Simulation summary

Q: What does r2SCAN+rVV10 with HSE06 band edges give for I-42d AgInSe2(110) on C2/m Ga4GeO8(001)?
A: The VBO (AgInSe₂ relative to Ga₄GeO₈) is 2.61 eV and the CBO (AgInSe₂ relative to Ga₄GeO₈) is -0.758 eV.

Q: What does r2SCAN+rVV10 give for BaO (100) (Fm3̄m) on a ZnGeAs₂ (100) (I4̄2d) substrate?
A: The work of separation (WoS) is 1.08 J/m^2, the minimum atom–atom distance between film and substrate is 1.84 angstrom and the interface dipole is -2.59 eV.

Task: estimate the r2SCAN+rVV10 result for YH₂ (110) (Fm3̄m) on a Gd₂O₃ (110) (Ia3̄) substrate (remark: this method failed a lab check: work of separation).
Answer: work of separation (WoS) 2.40 J/m^2

Q: What does r2SCAN+rVV10 with HSE06 band edges give for AlAs (110) (F4̄3m)/MgO (100) (Fm3̄m)?
A: The VBO (AlAs relative to MgO) is 3.11 eV and the CBO (AlAs relative to MgO) is -1.60 eV.

Task: estimate the r2SCAN+rVV10 with HSE06 band edges result for MoTe₂/SnSe₂ bilayer (remark: unreliable, as it has next to no gap; this method failed a lab check: barrier for holes).
Answer: VBO (SnSe₂ relative to MoTe₂) -1.23 eV

Task: estimate the r2SCAN+rVV10 result for In (110) (I4/mmm) on a Zr₂Se (100) (Pnnm) substrate, coincidence cell 2.
Answer: work of separation (WoS) 1.53 J/m^2, minimum atom–atom distance between film and substrate 2.97 angstrom and work function of In minus that of Zr₂Se 0.0744 eV

Q: What does r2SCAN+rVV10 give for YScO₃ (001) (Pnma) on a Si (110) (Fd3̄m) substrate, coincidence cell 2?
A: The work of separation (WoS) is 2.04 J/m^2, the minimum atom–atom distance between film and substrate is 1.73 angstrom and the interface dipole is -1.71 eV.

Task: estimate the r2SCAN+rVV10 with HSE06 band edges result for Sc₂C (0001) (P3̄m1) on AlSb (111)B (F4̄3m) (remark: this method failed a lab check: a barrier's change between two metals on one substrate).
Answer: ΦBn 1.19 eV and ΦBp 0.360 eV

Task: estimate the r2SCAN+rVV10 result for Pt₅Se₄ (001) (P2₁/c) on a CdZnTe₂ (100) (P4̄m2) [zincblende (110)] substrate (remark: this method failed a lab check: work of separation).
Answer: work of separation (WoS) 0.735 J/m^2

Q: What does r2SCAN+rVV10 with HSE06 band edges give for KDyS₂ (101̄4) (R3̄m)/Ge (110) (Fd3̄m) (remark: 4f levels left out)?
A: The VBO (KDyS₂ relative to Ge) is -2.16 eV and the CBO (KDyS₂ relative to Ge) is 0.332 eV.

Q: What does r2SCAN+rVV10 give for Pbam PbZrO3(100) on Fd-3m Ge(100), fit 3?
A: The work of separation (WoS) is 0.509 J/m^2, the minimum atom–atom distance between film and substrate is 1.96 angstrom and the interface dipole is -1.18 eV.

Q: What does r2SCAN+rVV10 with HSE06 band edges give for F-43m CdTe(110) on Fm-3m Na2O(110), fit 2?
A: The VBO (CdTe relative to Na₂O) is 0.999 eV and the CBO (CdTe relative to Na₂O) is -1.30 eV.

Q: What does r2SCAN+rVV10 with HSE06 band edges give for LaBi (100) (Fm3̄m) on Si₂CN₄ (100) (Aea2) (remark: this method failed a lab check: a barrier's change between two metals on one substrate)?
A: The ΦBn is 2.99 eV and the ΦBp is 2.78 eV.

Task: estimate the r2SCAN+rVV10 result for Ni₃S₂ (011̄2) (R32) on a SrN₂O₆ (110) (Pa3̄) substrate, coincidence cell 2 (remark: this method failed a lab check: work of separation).
Answer: work of separation (WoS) 0.392 J/m^2

Q: What does r²SCAN give for amorphous SiO2/HfO2 with an oxide layer of 50% Ac and 50% Sm (remark: a learned potential made the glass)?
A: The threshold voltage shift is -0.568 V, the thickness increment Δt is 3.09 angstrom and the energy per cation with respect to the bulk crystalline oxide is -0.434 eV.

Task: estimate the r2SCAN+rVV10 result for Ti₅Si₃ (0001) (P6₃/mcm) on a Sm (0001) (P6₃/mmc) substrate.
Answer: work of separation (WoS) 2.84 J/m^2, minimum atom–atom distance between film and substrate 2.84 angstrom and work function of Ti₅Si₃ minus that of Sm 1.05 eV